DFT results

Q: What does r2SCAN give for NpMo6S8 (space group R-3, no. 148)?
A: The calculated bandgap is 0.0 eV.

Q: What does r2SCAN give for Ba2RuO6 (space group Fm-3m, no. 225)?
A: The shear modulus μ is 25 GPa and the E is 66 GPa.

Task: estimate the r2SCAN+rVV10 result for the (001) surface of Li3As4O12 (space group C2/m).
Answer: semilocal ionization energy 9.84 eV and electron affinity (semilocal DFT) 9.40 eV

Q: What does r2SCAN give for the (31-1) surface of Ca2Hf3O8 (space group C2/m, no. 12)?
A: The r2SCAN molecular adsorption energy of H2 is -0.17 eV.

Q: What does r2SCAN give for Sc2ZrO4 (space group Cmcm, no. 63)?
A: The highest magnetic moment on any atom is 0.05 μ_B, the magnetic polarization J is 0.04 T and the abs(P(E_F)) is 71 %.

Task: estimate the r2SCAN+rVV10 result for BaCaN (space group F-43m, no. 216).
Answer: magnetization M 0.0 μB per atom

Task: estimate the HSE06 with spin-orbit coupling result for SnGe25Si14 (space group P-4, no. 81).
Answer: calculated bandgap 0.8 eV

Q: What does r2SCAN give for CsSc4FePtTe2 (space group P4/mmm, no. 123)?
A: The bulk modulus B is 35 GPa.

Q: What does an optimally tuned hybrid with spin-orbit coupling give for MgInO(PO4) (space group Pnma)?
A: The calculated bandgap is 6.4 eV.

Task: estimate the r2SCAN result for PaNi5 (space group P6/mmm, no. 191) (elements: metals) (remark: another defect is cheaper).
Answer: formation energy of the most stable exchange antisite pair 4.17 eV

Q: What does r2SCAN give for KNaSr8Sn2Se6S2 (space group Pmmn, no. 59)?
A: The magnetization M is 0.0 μB per atom.

Task: estimate the r2SCAN result for Ta2CoRu (space group Fm-3m, no. 225).
Answer: magnetization M 0.6 μB per atom

Q: What does HSE06 give for BiAlB2O6 (space group C2/c, no. 15)?
A: The calculated direct gap E_g^dir is 4.99 eV.

Task: estimate the r2SCAN+rVV10 result for W2Re3O2N8H5 (space group Cm, no. 8).
Answer: bulk modulus B 153 GPa

Q: What does HSE06 give for YWSbO6 (space group P212121)?
A: The calculated bandgap is 3.6 eV.

Task: estimate the r2SCAN result for La3Pd4Se (space group P4/mmm, no. 123).
Answer: atomic volume 24 Å3/atom

Q: What does r2SCAN give for the (10-1) surface of CoGeAs (space group P21/c, no. 14)?
A: The E_vac − E_F is 4.8 eV.

Q: What does r2SCAN+rVV10 give for Zn3(OH)2S2 (space group Fdd2, no. 43)?
A: The atomic volume is 14 Å3/atom.

Q: What does r2SCAN give for the (0001) surface of Sc2Re3Os (space group P63/mmc)?
A: The E_vac − E_F is 3.0 eV.

Q: What does HSE06 give for CdTe (space group P42/mnm, no. 136)?
A: The calculated direct gap E_g^dir is 1.69 eV.
In the lab, CdTe (β, F-43m) shows a band gap of 1.44 eV (300 K).

Q: What does r2SCAN give for TiRu4Si5 (space group P4/mmm, no. 123)?
A: The volumetric mass density is 7.08 g/cm^3, the decomposition energy ΔE_d (compound minus competing phases) is 56 meV atom⁻¹, the crystal binding energy relative to isolated atoms is 5.99 eV/atom and the DOS at the Fermi level is 0.17 per eV per atom.

Q: What does HSE06 give for CsRbSrSnO4 (space group I-4)?
A: The calculated bandgap is 4.2 eV.

Task: estimate the r2SCAN+rVV10 result for LiGdHg30Se8S24 (space group Cm, no. 8).
Answer: calculated bandgap 0.2 eV

Task: estimate the HSE06 result for RbLiCa2I6 (space group P-1, no. 2).
Answer: calculated bandgap 5.1 eV